amorphous SiO2 with 4.1 OH per nm², dicobalt hexacarbonyl tert-butylacetylene adsorbed, 1.45 nm² cell / transition-state theory on r2SCAN+rVV10 (remark: not checked against measurements; one patch of a glass that a learned potential made; the slab has a lower form) / Arrhenius activation energy of molecular desorption (250 °C) 0.99 eV / log10 of the prefactor of molecular desorption in s⁻¹ (250 °C) 19.5 / log10 of the rate constant of molecular desorption in s⁻¹ (150 °C) 7.7 / log10 of the rate constant of molecular desorption in s⁻¹ (250 °C) 9.9 / log10 of the rate constant of molecular desorption in s⁻¹ (350 °C) 11.5 / log10 of the rate constant of molecular desorption in s⁻¹ (450 °C) 12.5